Simulation summary

formula & space group & system & theory & result \\
\hline
ScAsS & P3m1 & spin-orbit: if heavy & r2SCAN meta-GGA & logarithmic mean energy of the phonons that couple 23.8 meV; London penetration depth without defects in r2SCAN, with any correction for spin-orbit coupling 106 nm; coherence length without defects in r2SCAN, with any correction for spin-orbit coupling 355 nm; spread of the superconducting gap over the Fermi surface in r2SCAN, with any correction for spin-orbit coupling 68 %; product of λ and the phonons' mean square energy in r2SCAN, with any correction for spin-orbit coupling 321 meV² \\
Ca5Hg7O12 & C2/c & (001) surface & r2SCAN meta-GGA & surface energy 0.48 J/m² \\
B$_{2}$SSe & P-3m1, #164 & - & r2SCAN+D4 & density 3.61 g/cm³; energy above competing phases 35 meV/atom \\
vanadium difluoride & Pnma, #62 & - & r2SCAN+U & shear modulus 24 GPa; Young's modulus 60 GPa \\